Crystal & Symmetry & System & experiment & Functional & Vacuum work function [eV] \\
\hline
NbC & P63/mmc & (10-10) surface, 8.0 Å film & NbC (Fm-3m): work function = 3.8 eV & PBE & 3.53 \\